First-principles data

According to HSE06, CaB2C2 (space group I4/mcm) has a bulk modulus K of 141 GPa.
According to OFR2, CaZn2Al2 (space group P4/nmm) (remark: doubtful: it includes the strain energy of another functional's geometry) has a heat of formation of -0.29 eV atom⁻¹.
At the PBEsol level, Li14Cu2O9 (space group P-3) shows a net magnetization of 0.08 μB/atom.
At the r2SCAN+rVV10 level, a Sb substitutional on Si (Sb_Si) in Nb2MnSi2 (space group P4/mbm) (1 out of 12) (remark: not the ground state) shows a N(E) within ~0.4 eV of EF of 0.448 states/eV per atom, a spin polarization near the Fermi level of 28.68 %, a net spin magnetic moment per cell of 18.84 Bohr magnetons and a largest atomic spin magnetic moment of 3.522 Bohr magnetons.
According to PET-OMAD-S (machine-learned potential), Bi3AsTe3 (space group P2_1/m) has a cell volume per atom of 32.3 Å³ per atom.
According to PBEsol, As substituting for Te (site 1 of 3) in Hg6SeTe5 (space group P2) (1 in 10) has a ΔE_sub of 0.83 eV.
According to r2SCAN, WMo2Al (space group P4_2/mmc) has an a of 4.935 Å and a c-axis lattice parameter of 4.997 Å.
At the vdW-DF2 level, a (10-10) slab of Pd5Ni (space group R32) (4.0 Å thick film) shows an E_vac − EF of 4.71 eV.
At the PBEsol level, Pd5Ag4 (space group I4/mmm) shows a bulk modulus K of 162 GPa.
At the rVV10 level, a Ge substitutional on Sb (Ge_Sb) (next to 3 Ag) in Ba2AgAuSb2 (space group P-6m2) (1 out of 8) (remark: doubtful: it includes the strain energy of another functional's geometry) shows a ΔE_sub of 1.14 eV.
According to HSE06, a (110) slab of Nb2Ru3Al (space group P4/mmm) (8.7 Å thick film) (remark: doubtful: it includes the strain energy of another functional's geometry) has a surface energy σ of 2.24 J/m².
At the HISS level, a (110) slab of Pd4Te (space group P-42_1c) (3.8 Å thick film) (remark: doubtful: it includes the strain energy of another functional's geometry) shows a surface energy σ of 1.16 J/m².
According to r2SCAN+rVV10, a neutral Co interstitial in IrCoPbO6 (space group P312) (27-atom cell) (remark: doubtful: the cells may be in different spin or electronic states, so their differences needn't come from the stated change) has a N(E) within ~0.4 eV of EF of 0.341 states/eV per atom.
At the MS-B86bl level, TiAgAl2 (space group P4mm) (remark: doubtful: it includes the strain energy of another functional's geometry) shows a heat of formation of -0.15 eV atom⁻¹.
At the r2SCAN level, a (010) film of La6Ag5Al (about 8 Å thick ({110} on the underlying cubic axes), with Zn for the outermost Ag) shows an E_vac − EF of 3.07 eV.
At the SevenNet-0 (machine-learned potential) level, HfPdZn2 (space group F-43m) shows a heat of formation of -0.43 eV atom⁻¹.
At the HSE06 level, a (010) slab of InGaB2As4 (space group P1) (5.5 Å thick film) shows a theoretical energy band gap of 0.48 eV.
At the MS1 level, Si7GeSn6 (space group Imm2) shows a theoretical energy gap between occupied and unoccupied states of 0.176 eV.
At the HSEsol level, the (100) surface of MgCdZn2O4 (space group I-4m2) (8.8 Å film) (remark: doubtful: it includes the strain energy of another functional's geometry) shows a surface energy σ of 0.73 J/m².
At the optB88-vdW level, a Sr substitutional on Rb (Sr_Rb) in RbKAgP (space group Amm2) (1 out of 8) (remark: doubtful: it includes the strain energy of another functional's geometry) shows a ΔE_sub of -0.09 eV.
According to WC, a C substitutional on P (C_P) (4-fold site) in LaCu4P3 (space group P4/mmm) (1 out of 12) has a N(E) within ~0.4 eV of EF of 0.346 states/eV per atom.
At the r2SCAN level, the (100) surface of FeRh2Ge (space group I4/mmm) (5.9 Å film) shows a N(E) within ~0.2 eV of EF of 0.628 states/eV per atom, a spin polarization near the Fermi level of -41.25 % and a largest atomic spin magnetic moment of 3.486 Bohr magnetons.
At the r2SCAN level, a (001) slab of ZrPtPd2 (space group Cmcm) (4.6 Å thick film) shows an E_vac − EF of 4.82 eV.
At the DD-RSH-CAM level, a Ge substitutional on Al (Ge_Al) in WAlO4 (space group C2/m) (1 out of 6) shows a theoretical energy gap between occupied and unoccupied states of 1.781 eV, a net spin magnetic moment per cell of 1 Bohr magnetons and a largest atomic spin magnetic moment of 0.280 Bohr magnetons.
In experiments on Ni2MnGa (phase not stated), the saturation moment per atom is 1.04 μB (ground-state moment). According to WC, Ni2MnGa (space group I4/mmm) has a net magnetization of 1.02 μB/atom.
According to mTASK, a (100) slab of beta-platinum dioxide (space group Pnnm) (6.7 Å thick film) (remark: doubtful) has an E_vac − EF of 6.48 eV.
According to r2SCAN, the (11-20) surface of Sc2SbS (space group R3m) (3.7 Å film) has a nearest-neighbor distance averaged over all atoms of 2.535 Å, a distance between the top and bottom atomic planes of the slab of 3.203 Å and a shortest interatomic distance of 2.441 Å.
According to rVV10, a vanadium substitutional on Ta (site 1 of 2) in MnTa2S4Se2 (space group P3m1) (1 out of 8) (remark: not the ground state) has a ΔE_sub of 0.50 eV.
At the HISS level, a (001) slab of IrPt (thickness ~8 Å, Ni replacing the outermost Ir atoms) shows an E_vac − EF of 5.18 eV.
According to PET-OMat-S (machine-learned potential), the (100) surface of MgLaZnIn2 (space group I-4m2) (9.0 Å film) has a surface energy σ of 0.77 J/m².
At the r2SCAN+SOC level, a neutral Sr vacancy defect (v_Sr) in Sr3Ir4Sn4 (space group I-42m) (33-atom supercell, referenced to the pure elements) (remark: doubtful: it includes the strain energy of another functional's geometry) shows an E_form of 2.46 eV.
At the MN12-SX level, a Pd substitutional on Ge (Pd_Ge) in strontium orthogermanate (Sr2GeO4) (space group P2_1/c) (1 out of 4) shows a theoretical energy gap between occupied and unoccupied states of 2.201 eV.